Crystal	Space group	Case	Functional	Remark	Result
MgAl₂Se₄	R3̄m, rhombohedral	Mg-site vacancy (VMg)	r2SCAN+rVV10 with HSE06 band edges	further charges may be stable	unpaired electrons (charge +1) 1; unpaired electrons (charge -1) 1; unpaired electrons (charge -2) 0.00
AgZr₂(PO₄)₃	R3̄c, rhombohedral	O-site vacancy (VO), site 36f at 0.02 0.2 0.2	r2SCAN with HSE06 band edges	further charges may be stable	unpaired electrons (charge +2) 0.00; unpaired electrons (charge 0) 0.00; unpaired electrons (charge -1) 1
SrIn2P2	P63/mmc	S on P's site	r2SCAN+rVV10 with HSE06 band edges	further charges may be stable	unpaired electrons (charge +1) 0.00; unpaired electrons (charge 0) 1
Zn₃SeS₂	Cc, monoclinic	S self-interstitial (Sᵢ)	r2SCAN with HSE06 band edges	-	unpaired electrons (charge +1) 1; unpaired electrons (charge 0) 0.00; unpaired electrons (charge -2) 0.00
GeSiS4	I-4	Ge on Si's site	r2SCAN with HSE06 band edges	further charges may be stable	unpaired electrons (charge +1) 1; unpaired electrons (charge 0) 0.00
Mg2Ge3O8	C2/m	interstitial H	r2SCAN with HSE06 band edges	further charges may be stable	unpaired electrons (charge +1) 0.00; unpaired electrons (charge 0) 1
Ca₂SnO₄	Pbam, orthorhombic	O self-interstitial (Oᵢ)	r2SCAN with HSE06 band edges	-	unpaired electrons (charge +2) 0.00; unpaired electrons (charge +1) 1; unpaired electrons (charge 0) 0.00; unpaired electrons (charge -2) 0.00
CaGeO₃	I4₁/a, tetragonal	substitutional Cr on the Ge site (CrGe), site 4a at 0 0.25 0.12	r2SCAN with HSE06 band edges	further charges may be stable	unpaired electrons (charge +2) 0.00; unpaired electrons (charge +1) 1; unpaired electrons (charge 0) 2
Cu3PS4	Pmn21	interstitial S	r2SCAN with HSE06 band edges	further charges may be stable	unpaired electrons (charge 0) 0.00; unpaired electrons (charge -1) 1
Sr₂ZnTiS₅	Cmc2₁, orthorhombic	S-site vacancy (VS), site 4a at 0 0.28 0.04	r2SCAN with HSE06 band edges	further charges may be stable; By its imaginary polar vibration the perfect crystal would distort at 0 K, and these numbers are for the undistorted form	unpaired electrons (charge +2) 0.00; unpaired electrons (charge +1) 1
SnS2	R-3m	F on S's site, site 6c at 0 0 0.14	r2SCAN+rVV10 with HSE06 band edges	further charges may be stable	unpaired electrons (charge +1) 0.00; unpaired electrons (charge 0) 1
PdSeO₄	C2/c, monoclinic	substitutional F on the O site (FO), site 8f at 0.18 0.08 0.78	r2SCAN with HSE06 band edges	further charges may be stable	unpaired electrons (charge 0) 1; unpaired electrons (charge -1) 0.00
SrMg₃TiN₄	I4₁/a, tetragonal	substitutional vanadium on the Mg site, site 16f at 0.02 0.41 0.06	r2SCAN with HSE06 band edges	-	unpaired electrons (charge +3) 0.00; unpaired electrons (charge +2) 1; unpaired electrons (charge +1) 2; unpaired electrons (charge 0) 3; unpaired electrons (charge -1) 4
Sr2MgMoO6	I4/m	F on O's site, site 8h at 0.22 0.29 0	r2SCAN with HSE06 band edges	further charges may be stable	unpaired electrons (charge +1) 0.00; unpaired electrons (charge 0) 1
monoclinic ZnAs₂	-	Zn-site vacancy (VZn), site 4e at 0.08 0.25 0.39	r2SCAN with HSE06 band edges	further charges may be stable	unpaired electrons (charge 0) 0.00; unpaired electrons (charge -1) 1; unpaired electrons (charge -2) 0.00
RbIn₅S₈	C2/m, monoclinic	substitutional F on the S site (FS), site 4i at 0.33 0 0.02	r2SCAN with HSE06 band edges	further charges may be stable	unpaired electrons (charge +1) 0.00; unpaired electrons (charge 0) 1
Na3OCl	Pm-3m	O on Cl's site	r2SCAN with HSE06 band edges	-	unpaired electrons (charge 0) 1; unpaired electrons (charge -1) 0.00
ordered Sc₀.₅Al₀.₅N	Pmc2₁, orthorhombic	substitutional C on the N site (CN), site 2a at 0 0.18 0.56	r2SCAN with HSE06 band edges	-	unpaired electrons (charge +1) 2; unpaired electrons (charge 0) 1; unpaired electrons (charge -1) 0.00
X1-Lu₂SiO₅	-	substitutional Zr on the Lu site (ZrLu), site 4e at 0.36 0.14 0.01	r2SCAN with HSE06 band edges	-	unpaired electrons (charge +1) 0.00; unpaired electrons (charge 0) 1; unpaired electrons (charge -1) 0.00
Mg₂In₂Se₅	P3̄m1, trigonal	substitutional N on the Se site (NSe), site 2d at 1/3 2/3 0.82	r2SCAN+rVV10 with HSE06 band edges	further charges may be stable	unpaired electrons (charge 0) 1; unpaired electrons (charge -1) 0.00
Sr₃B₂S₆	C2/c, monoclinic	Sr-site vacancy (VSr), site 4e at 0 0.02 0.25	r2SCAN with HSE06 band edges	-	unpaired electrons (charge +2) 0.00; unpaired electrons (charge 0) 0.00; unpaired electrons (charge -1) 1; unpaired electrons (charge -2) 0.00
SrGa₂O₄	P2₁/c, monoclinic	substitutional N on the O site (NO), site 4e at 0.15 0.24 0.08	r2SCAN with HSE06 band edges	-	unpaired electrons (charge +3) 2; unpaired electrons (charge +2) 1; unpaired electrons (charge +1) 0.00; unpaired electrons (charge 0) 1; unpaired electrons (charge -1) 0.00
Tb3CuSiSe7	P63	Si vacancy	r2SCAN with HSE06 band edges	further charges may be stable	unpaired electrons (charge +1) 1; unpaired electrons (charge 0) 0.00; unpaired electrons (charge -2) 0.00; unpaired electrons (charge -4) 0.00
Mg₂SiO₄	Cmc2₁, orthorhombic	substitutional N on the O site (NO), site 4a at 0 0.01 0.25	r2SCAN with HSE06 band edges	further charges may be stable	unpaired electrons (charge 0) 1; unpaired electrons (charge -1) 0.00